| crystal | space group | system | functional | remark | specific surface energy [J m-2] | lab value |
|---|---|---|---|---|---|---|
| TaW(0 1 0) surface | Cmmm, #65 | t_film = 11.6 Å | vdW-DF-cx | doubtful: it includes the strain energy of another functional's geometry | 3.32 | - |
| alpha-CdSO4 | Pmn21 | (100) surface, 13.2 Å film | PW91 | doubtful: it includes the strain energy of another functional's geometry | 0.33 | - |
| NaLuO2(0 0 1) surface | I4_1/amd, #141 | t_film = 7.5 Å | PBE | - | 0.82 | - |
| W3Mo2 | C2/m | (001) surface, 5.0 Å film | rev-vdW-DF2 | doubtful: it includes the strain energy of another functional's geometry | 3.70 | - |
| LaNiZnSi(1 0 0) surface | Cmmm, #65 | t_film = 8.3 Å | r2SCAN | doubtful: it includes the strain energy of another functional's geometry | 1.19 | - |
| GeSiCSn(11-20) surface | R3m, #160 | t_film = 3.8 Å | PBE | - | 0.78 | - |
| bcc In(1 1 1) surface | - | t_film = 4.3 Å | PET-MAD-S 1.6 (machine-learned potential) | - | 0.48 | In (phase not stated): mean surface energy 0.674 J/m² (high temperature, printed temperature unit doubtful) |
| Mn3Ir | P63/mmc | (10-10) surface, 13.3 Å film | LDA | doubtful: it includes the strain energy of another functional's geometry | 3.31 | - |